First-principles data

## LaCaPtAl [R3m]
r2SCAN results
ρλ product along [001]: 90.21 10⁻¹⁶ Ω m²

## In2Ga2SSe3 [Pm]
HISS results
computed VBM–CBM gap: 1.8 eV

## TiVMo6 [P4/mmm]
HSE06 results
remark: doubtful: it includes the strain energy of another functional's geometry
formation enthalpy: -0.1 eV/atom

## BaZn2Ge2 [I4/mmm]
PBEsol results
near-Fermi-level density of states (DOS, window half-width ≈ 0.2 eV): 0.203 states/eV per atom
Drude ħω_p (rms average over x, y and z): 3.453 eV
ab-plane unscreened plasma frequency: 3.738 eV
unscreened plasma frequency along c: 2.797 eV
mean ρ0 × λ over crystal directions: 32.63 10⁻¹⁶ Ω m²
in-plane ρλ product: 28.92 10⁻¹⁶ Ω m²

## TiNb3 [Fm-3m]
vdW-DF-cx results
near-Fermi-level density of states (DOS, window half-width ≈ 0.2 eV): 1.735 states/eV per atom
mean Fermi velocity ⟨vF⟩: 4.190 10⁵ m/s

## Sr2LaFeRu2O9 [P-3m1]
PBEsol results
vL (polycrystal): 6.660 km/s
S-wave velocity of the polycrystalline material: 3.532 km/s
θD^el: 513.8 K

## Ba6BiSb2Br3 [C2/m]
PBEsol results
mean atomic volume: 41 Å3/atom

## GaAl2P2Sb [Imm2], in the GaAl2P2As lattice
HSE06 results
computed VBM–CBM gap: 1.4 eV

## Ga4Bi2AsSb [P3m1]
LDA results
remark: doubtful: it includes the strain energy of another functional's geometry
formation enthalpy: 0.0 eV/atom

## Al3Pt [Pm-3m]
HSEsol results
lowest optical phonon frequency at Γ (imaginary shown as negative): 107.0 cm-1

## AgZnPO4 [I-4], +1.6% biaxial strain in the (001) plane
r2SCAN results
static dielectric constant: 7

## Ca2RhNiZn [Imm2], under 6 GPa
PBEsol results
mean atomic volume: 18 Å3/atom

## LiGaSSe [I212121], (010) in-plane biaxial strain of -2%
r2SCAN results
mean atomic volume: 21 Å3/atom

## CaYCuSi [F-43m]
PBEsol results
remark: without LO-TO splitting
highest phonon wavenumber at q = 0 (without LO–TO splitting): 254 cm-1

## YCuAg [Cmcm]
r2SCAN results
mean atomic volume: 20 Å3/atom

## CaCuO2 [P4/mmm], uniaxial [110] strain of +1.5%, laterally clamped
WC results
computed VBM–CBM gap: 0.0 eV
experiment: unstrained CaCuO2 (P4/mmm): band gap = 1.5 eV